| Crystal | Case | Theory | Remark | Result |
|---|---|---|---|---|
| HF-induced Si–Si bond scission in the silicon model cluster Si(SiH3)2F–SiH3 in the aqueous phase | 3 further explicit waters, etchant at 1 mol/L, associative path | r²SCAN-D4/SMD//B3LYP-D4 | this method missed its lab check; the change with temperature is unreliable; the vibrations don't confirm a saddle | log10 of the Eyring rate per bond in s⁻¹ (80 °C, 1 mol/L of etchant) -1.7 |
| F on O's site in amorphous InGaZnO4 (cooled at 270 K/ps) | at an O site originally bonded to Zn at 1.87 Å, Zn at 1.98 Å, In at 2.08 Å, In at 2.22 Å | HSE06 | a learned potential made the glass; not checked against measurements; one site in one model | reaction energy of filling the O vacancy (negative if favourable) (from ½F2, charge 0 when empty and +1 when filled, Fermi level at the conduction band minimum) -4.20 eV; reaction energy of filling the O vacancy (negative if favourable) (from ½F2, charge +2 when empty and +1 when filled, Fermi level at the conduction band minimum) -4.90 eV |